Calculated properties

Crystal & Symmetry & Theory & Remark & Energy relative to the ordered P$\bar{4}$21m structure [meV atom⁻¹] \\
\hline
orthorhombic GeSiO$_4$ & Cmmm & HSE06 & doubtful: it includes the strain energy of another functional's geometry & 4.608 \\